DFT results

We ran HISS on an N vacancy with added H near the Al2SiO5/GaN(0001) interface (d = 1.5 Å into GaN, interface 1: Ga-polar GaN(0001)/Al2SiO5) (remark: one site in one model; one charge is only metastable; the passivant doesn't stay bonded at the defect; includes a wider rearrangement of the stack; its depth differs with its charge; the same calculation in HSE06 missed its lab check) and found that its E(0/-1) − E_V, with E_V of GaN is 4.23 eV.

We ran HSE06 hybrid DFT on O on N's site with added H near the interface of pseudomorphic Al0.25Ga0.75N on GaN(0001) (3.4 Å into the Al0.25Ga0.75N from interface 1, the Ga face, (0001), of GaN against Al0.25Ga0.75N) (remark: one site in one model; its depth differs with its charge; this method missed its lab check) and found that its E(+2/0) − E_V, with E_V of GaN is 2.43 eV.

We ran TASK on an N vacancy with added H near the interface of Si3N4 on the polar faces of GaN (6.0 Å into the GaN from interface 2, the N face, (000-1), of GaN against Si3N4) (remark: one site in one model; one charge is only metastable; the same calculation in HSE06 missed its lab check) and found that its E(0/-1) − E_V, with E_V of GaN is 3.39 eV.

When an N vacancy near the interface of Al2O3 on GaN(0001) (0.9 Å into the GaN from interface 2, the N face, (000-1), of GaN against Al2O3) is calculated with HSE06 hybrid DFT (remark: one site in one model; includes a wider rearrangement of the stack; a lower state of another sort isn't counted; this method missed its lab check), the E(+3/+1) − E_V, with E_V of GaN is 0.58 eV.

We ran HSE06 hybrid DFT on V_Ga near the interface of pseudomorphic Al0.5Ga0.5N on GaN(0001) (depth 3.6 Å in GaN, interface 1 = Ga-polar (0001) GaN meeting Al0.5Ga0.5N, 4 N nearest neighbours) (remark: one site in one model; a metastable level; a broken-symmetry spin state; this method missed its lab check) and found that its E(+1/0) − E_V, with E_V of GaN is 0.70 eV, its (+1/0) charge transition level below the CBM of GaN is 2.51 eV, its E(+1/0) − E_V, with E_V of Al0.5Ga0.5N is 1.12 eV and its (+1/0) charge transition level below the CBM of Al0.5Ga0.5N is 3.03 eV.

We ran HISS on a Ga vacancy near the interface of SiO2 on the polar faces of GaN (6.0 Å into the GaN from interface 1, the Ga face, (0001), of GaN against SiO2, at a site bonded to 4 N) (remark: one site in one model; a metastable level in HSE06; the defect moves or rebonds away from this site; not converged with the cell's size; an unsure charge correction; the same calculation in HSE06 missed its lab check) and found that its E(+3/+2) − E_V, with E_V of GaN is 1.64 eV.

When an interstitial H atom near the interface of HfO2 with GaN(0001) (0.1 Å from interface 2 toward the GaN bulk, N-polar GaN(000-1) in contact with HfO2, +1 charge state bonded to 1 N, -1 charge state bonded to 3 Hf) is calculated with HSE06 hybrid DFT (remark: one site in one model; one charge is only metastable; the H stays a proton, with its electrons on the stack's own atoms; this method missed its lab check), the E(+1/0) − E_V, with E_V of GaN is 3.83 eV, the (+1/0) charge transition level below the CBM of GaN is -0.62 eV, the defect level (+1/0) above E_V of a-HfO2 is 4.52 eV and the energy from the +1/0 transition level up to the amorphous HfO2 CBM is 1.04 eV.